orthorhombic La<sub>2</sub>Au (Pnma) by r2SCAN => elastic constant (C11) 54.2 GPa, elastic constant (C12) 34.7 GPa, elastic constant (C13) 40.4 GPa, elastic constant (C22) 67.1 GPa, elastic constant (C23) 38.0 GPa, elastic constant (C33) 64.2 GPa
tetragonal Ag<sub>2</sub>ZnSiO<sub>4</sub> (I-4) by r2SCAN => elastic constant (C11) 146 GPa, elastic constant (C12) 122 GPa, elastic constant (C13) 104 GPa, elastic constant (C33) 122 GPa, elastic constant (C44) 11.4 GPa, elastic constant (C66) 29.9 GPa